Crystal, Space group, System, measured, Functional, Calculated electronic band gap [eV]
copper gallium telluride, Pm, +0.8% equibiaxial strain in (001), "unstrained CuGaTe2 (chalcopyrite, I-42d): band gap = 1.23 eV", rMS-RPBEl, 0.00
MnFe4Pt3, Pm, -1% equibiaxial strain in (001), -, r2SCAN meta-GGA, 0.00